First-principles data

When Cd_In (next to 3 As and 1 Sb) in AlIn2As2Sb (No. 156) (12.5% Cd) is calculated with LDA, the calculated gap between filled and empty levels is 0.000 eV. We ran rev-vdW-DF2 on ordered GaAlSe1.5S1.5 (No. 8) (remark: doubtful: it includes the strain energy of another functional's geometry) and found that its formation energy is -0.78 eV/atom.